Computed values

Formula & Symmetry & Case & Functional & Remark & Result \\
\hline
AuBaScSe$_{3}$ & P2$_{1}$/m, #11 & - & r²SCAN & - & average volume per atom 25.9 Å^3/atom \\
strontium orthosilicate (Sr$_{2}$SiO$_{4}$) & Fddd, #70 & (001) surface, slab thickness = 16.1 Å & GGA-PBEsol & - & surface energy γ 0.74 J m⁻² \\
four-layer hexagonal barium ruthenate & - & - & r²SCAN & - & electronic DOS in a window of about ±0.4 eV centered on the Fermi energy 0.593 states/eV per atom \\
Co$_{2}$GaIr & F$\bar{4}$3m, #216 & point defect $\mathrm{Zn_{Co}}$ (next to 4 Co and 4 Ir), substituted fraction x = 1/16 & GGA-PBEsol & - & electronic DOS in a window of about ±0.4 eV centered on the Fermi energy 1.022 states/eV per atom; near-E$_{F}$ spin polarization -60.89 %; net spin magnetic moment per cell 23.61 μB; largest local magnetic moment (spin contribution) 1.742 μB \\
Ag$_{3}$S$_{6}$Sc$_{2}$Y & P31m, #157 & - & HSE & - & theoretical band-gap energy 2.84 eV \\
Ti2TaSb & P4/mmm & (110) surface, 4.9 Å film & r²SCAN & - & mean nearest-neighbour distance 2.704 Å; film thickness (nucleus to nucleus) 3.300 Å; separation of the closest pair of atoms 2.619 Å \\
Mg$_{2}$Pb$_{5}$S$_{5}$Se$_{2}$ & Cm, #8 & point defect $\mathrm{V_{S}}^{0}$ (site 3 of 5), 42-atom supercell & HSE & - & theoretical width of the largest electronic gap close to E$_{F}$ 0.520 eV; theoretical gap between the highest occupied and lowest unoccupied levels 0.520 eV \\
Ba2SrB2O6 & C2/m & - & r²SCAN & - & lattice parameter a 9.827 Å; b-axis length 5.492 Å; unit cell dimension c 6.897 Å \\
Ca$_{3}$Mg$_{4}$ & P6$_{3}$/m, #176 & (0001) surface, slab thickness = 5.4 Å & rMS-RPBEl & doubtful & electronic DOS in a window of about ±0.2 eV centered on the Fermi energy 1.247 states/eV per atom \\
hexagonal SnTi$_{3}$ & - & point defect $\mathrm{As_{Sn}}$, substituted fraction x = 1/6 & rVV10 & - & electronic DOS in a window of about ±0.4 eV centered on the Fermi energy 1.230 states/eV per atom \\
Mg$_{3}$Rh$_{2}$Zn$_{4}$ & C2/m, #12 & (100) surface, slab thickness = 8.3 Å & r2SCAN+SOC & doubtful: it includes the strain energy of another functional's geometry & surface energy γ 1.49 J m⁻² \\
titanium(IV) sulfide (TiS$_{2}$) & I4$_{1}$/amd, #141 & point defect $\mathrm{Sc_{Ti}}$, substituted fraction x = 1/8 & HSE & - & substitution energy E$_{sub}$ -0.18 eV \\
CsIBr2 & R-3m & (10-10) surface, 14.8 Å film & HSE & - & theoretical band-gap energy 2.96 eV \\
BaBrN$_{3}$ & P2$_{1}$/m, #11 & - & PBEsol+D3 & - & electron band mass 0.95 m_e \\
Nb3W & R-3m & - & GGA-PBEsol & - & average volume per atom 16.9 Å^3/atom \\
Al$_{2}$Ir$_{5}$Ru$_{3}$Ta$_{6}$ & I4mm, #107 & - & vdW-DF2 & doubtful: it includes the strain energy of another functional's geometry & mixing enthalpy with respect to P4/mmm Ta$_{3}$Ru$_{4}$Al and P4/mmm Ta$_{3}$Ir$_{4}$Al 26.74 meV/atom \\